DFT results

We ran PBEsol on the (11-20) surface of In4P3As [P3m1] (6.3 Å film) and found that its electron affinity is 4.28 eV.

We ran r2SCAN on Zn2AgSc [Fm-3m] and found that its energy of formation is -0.29 eV per atom.